DFT results

DD-PBE0 on HSE06 geometries predicts that a substitutional O impurity at the As site adjacent to a Ga-site vacancy (O_As–V_Ga) in zincblende GaAs (charge 0, spin 1, about Cs symmetry, nucleus: As with 4 Ga at 2.45 to 2.48 Å, 4.13 Å from the atom with the most spin, mean of 2 alike) (remark: the isotropic part lacks core polarization) has an isotropic part of the ⁷⁵As hyperfine interaction of 11.1 MHz and a ⁷⁵As anisotropic HFCC (A∥ − A_iso)/2 of 7.29 MHz.